Simulation summary

We ran r2SCAN on V₆Mo (R3̄) and found that its absolute value of eQV_zz/h at the molybdenum nucleus is 0.201 MHz and its highest-frequency Mo NQR line is 0.060 MHz.

When Li₂Cr₃WO₈ (Cc) is calculated with r2SCAN+U shifted to the HSE06 gap, the calculated absorption edge offset above E_g is 0.29 eV, the direct optical absorption onset E_onset at 10 μm⁻¹ is 3.00 eV, the direct optical absorption coefficient α at λ = 589 nm is 1.9 per μm and the ideal solar cell efficiency η (thickness L = 0.5 μm, direct absorption) is 23.0 %.

We ran r2SCAN+rVV10 shifted to the HSE06 gap on RbSr₂PuBr₈ (P2/m) and found that its direct optical absorption onset E_onset at 1 μm⁻¹ is 5.00 eV, its calculated absorption edge offset above E_g is 1.58 eV, its direct optical absorption onset E_onset at 10 μm⁻¹ is 5.94 eV, its direct optical absorption coefficient α at λ = 589 nm is 0.00 per μm and its ideal solar cell efficiency η (thickness L = 0.5 μm, direct absorption) is 0.1 %.

When Pt₂PdIn (P4/mmm) is calculated with r2SCAN, the calculated energy band gap is 0.00 eV.

When AgPt2Se4 (Fd-3m) is calculated with r2SCAN, the real part of the dielectric function at 633 nm is 7.3 and the Im(ε) at 633 nm is 13.

We ran r2SCAN on KBeMnS₃ (Cmcm) and found that its absolute value of eQV_zz/h at the beryllium nucleus is 0.111 MHz, its highest-frequency Be NQR line is 0.055 MHz, its EFG V_zz (Mn) is -1.69 ×10²¹ V/m², its EFG asymmetry parameter η at the Mn site is 0.51, its absolute value of eQV_zz/h at the manganese nucleus is 13.5 MHz and its highest-frequency Mn NQR line is 3.86 MHz.

When Pb₄Te₂SeS (P2/m) is calculated with r2SCAN+rVV10, the calculated smallest direct gap including spin–orbit coupling (SOC) is 0.07 eV.

When ordered Zr₀.₈Ti₀.₂N (I4/m) is calculated with r2SCAN, the EFG V_zz (Zr) is 1.31 ×10²¹ V/m², the EFG asymmetry parameter η at the Zr site is 0.16, the absolute value of eQV_zz/h at the zirconium nucleus is 5.59 MHz, the highest-frequency Zr NQR line is 1.67 MHz, the EFG V_zz (Ti) is 1.51 ×10²¹ V/m² and the EFG asymmetry parameter η at the Ti site is 0.00.

We ran HSE06 on BaMg₂(BO₃)₂ (P1̄) and found that its calculated energy band gap is 5.61 eV.

When Ni₈PdPt₆ (C2/m) is calculated with r2SCAN, the Ni–Pt nearest-neighbor distance is 2.52 Å and the Ni–Pd nearest-neighbor distance is 2.64 Å.

When RbBa(BF4)F2 (P1) is calculated with HSE06, the calculated energy band gap is 8.50 eV.

When ordered Hf₀.₂₅Zr₀.₇₅Fe (P4/mmm) is calculated with r2SCAN, the ρλ along the worst axis is 23.8 ×10⁻¹⁶ Ω m².